Calculated properties

When Ag11CuSn4 (Pmm2) (+2.4% biaxial strain in the (001) plane) is calculated with DFT (PBE) (remark: doubtful), the strain energy per atom is 6.355 meV/atom.
When GeSi7 (R3, #146) (biaxially strained by -1.5% in the (0001) plane) is calculated with Tersoff (force field), the strain energy per atom is 4.212 meV/atom and the mean biaxial stress (tension positive) is -2.440 GPa.
We ran Stillinger-Weber (force field) on 6H-zinc sulphide (uniaxial [0001] strain of -4.5%) and found that its strain energy per atom is 9.882 meV/atom and its stress along the uniaxial loading direction (positive for tension) is -3.877 GPa.
We ran PET-MAD-S 1.6 (machine-learned potential) on In5GaAs6 (Cm, #8) (strained +3% in shear between [001] and [010]) and found that its strain energy per atom is 2.117 meV/atom and its σ_shear is 0.870 GPa.
We ran PET-MAD-S 1.6 (machine-learned potential) on Y3ScCu4 (Im-3m, #229) (under biaxial strain of +3% in the (001) plane, other dimensions fixed) and found that its strain energy per atom is 18.55 meV/atom and its mean biaxial stress (tension positive) is 4.759 GPa.
We ran PET-OMat-S (machine-learned potential) on WNi (P4/mmm, #123) (biaxially strained by -1.2% in the (001) plane) and found that its strain energy per atom is 3.909 meV/atom and its mean biaxial stress (tension positive) is -3.429 GPa.
We ran DFT (PBE) on NaSr2LaTi4O12 (P-42m) (-0.8% biaxial strain in the (001) plane) and found that its strain energy per atom is 1.563 meV/atom and its mean biaxial stress (tension positive) is -2.425 GPa.
When TaVO5 (Pmn21) (+3% biaxial strain in the (100) plane) is calculated with PET-OMat-S (machine-learned potential), the strain energy per atom is 15.52 meV/atom and the mean biaxial stress (tension positive) is 5.569 GPa.
When CoPtNi2Si4 (Pm, #6) (biaxially strained by +2% in the (010) plane) is calculated with GFN1-xTB (tight binding) (remark: doubtful: it relaxed to a cell whose proportions differ from the given one's by over 8%), the strain energy per atom is 4.449 meV/atom and the mean biaxial stress (tension positive) is 2.393 GPa.
When LaPtInSi2 (Pmm2, #25) (uniaxial [100] strain of -1%) is calculated with PET-OMat-S (machine-learned potential), the strain energy per atom is 0.566 meV/atom and the stress along the uniaxial loading direction (positive for tension) is -0.914 GPa.
When a two-dimensional crystal of Sn2SiGeSe8 (both in-plane lattice constants changed by +4.8%) is calculated with DFT-LDA, the strain energy per atom is 49.47 meV/atom and the avg. in-plane σ2D (tension > 0) is 3.836 N/m.
When thorium germanate (ThGeO4) (I41/a, #88) (biaxially strained by +1.5% in the (001) plane) is calculated with r2SCAN+D3(BJ), the strain energy per atom is 5.531 meV/atom and the mean biaxial stress (tension positive) is 4.596 GPa.